Calculated properties

Crystal & Case & Method & Remark & Result \\
\hline
the reaction CH3OH* → CH2OH* + H* on Si-terminated HfSi(210) (axes b < c < a) & - & harmonic transition-state theory on optB88-vdW//rev-vdW-DF2 & the same calculation in rev-vdW-DF2 missed its lab check on barriers & log10 of the forward rate constant in s⁻¹ at 200 °C -1.5; log10 of the forward rate constant in s⁻¹ at 300 °C 0.8; log10 of the forward rate constant in s⁻¹ at 400 °C 2.5; log10 of the reverse rate constant in s⁻¹ at 300 °C, per site at unit coverages 7.4; log10 of the reactive sticking coefficient at 300 °C -5.3 \\
gaseous MoO3 & name: molybdenum trioxide & binary-encounter-Bethe (BEB) theory on G0W0 levels//ωB97X-D3(BJ) & not checked against measurements & total electron ionization (EI) cross-section maximum 9.28 Å²; incident electron energy at maximum ionization cross section 92 eV \\
I adatom on Ru(0001) at an ethylbenzene precoverage of 1.3×10¹⁴ cm⁻² & 1.59 nm² cell, PhEt: ethylbenzene & r²SCAN+rVV10//rev-vdW-DF2 & the same calculation in rev-vdW-DF2 missed its lab check on clean surfaces; the clean surface's cell may differ in width & adsorption energy penalty vs. the clean surface (positive = weaker binding) 0.16 eV \\
O interstitial near the amorphous Al$_2$O$_3$/monolayer MoS$_2$ interface & 2.1 Å inside amorphous Al$_2$O$_3$ from interface 1, 1×Al + 1×O bonding in charge state +2, 2×Al + 1×H in charge state -2 & HSE06+D3(BJ) & one site in one model; a metastable level; the defect moves or rebonds away from this site; this method missed its lab check & ε(-1/-2) − E$_{VBM}$, a-Al$_2$O$_3$ 1.20 eV; E$_C$ − E$_t$ (-1/-2, a-Al$_2$O$_3$) 4.24 eV \\
CHC adsorbed on the Ir(111) surface precovered with 3.9 × 10^14 N atoms/cm² & slab cell with a surface area of 1.03 nm² & rev-vdW-DF2 & - & net adsorbate charge (Bader partitioning of the electron density) -0.38 e; adsorbate-induced work function change -0.36 eV; highest harmonic wavenumber of the adsorbate 3162 cm^-1 \\
α-cristobalite SiO$_2$(101) surface with 4.9 single silanol groups per nm² & band of the Si-O stretch of OH bonded to Si (the lower in wavenumber of 2 such; 2 modes per cell) at the reacting site after the step O-Ru(C5H5)(CO)2* + H2O → O-Ru(OH)(CO)2* + CpH (earlier: RuCpEt(CO)2 binds at O-H and loses Et as C2H6), 1.6 nm² per periodic cell & rev-vdW-DF2 & not checked against measurements; the product may have lower forms & I$_{IR}$ per cell (E ⊥ surface) 99 km/mol \\
a Ga vacancy near the interface of SiO2 on the polar faces of GaN & 5.9 Å into the GaN from interface 1, the Ga face, (0001), of GaN against SiO2, at a site bonded to 4 N & TASK & one site in one model; one charge is only metastable; the defect moves or rebonds away from this site; a broken-symmetry spin state; the same calculation in HSE06 missed its lab check & ε(+2/+1) − E$_{VBM}$, GaN -0.39 eV \\
clean silver (111) surface & ordered monolayer of the phosphonic acid C11H26NO3P (R-PO(OH)2 → RPO3H* + ½ H2, R = 11-aminoundecyl), coverage 3.47 molecules nm⁻², 1 per surface cell & BEEF-vdW on rev-vdW-DF2 geometries & this kind of calculation missed its lab check; such changes were mostly too negative & change in work function after coating (Δφ) -0.98 eV \\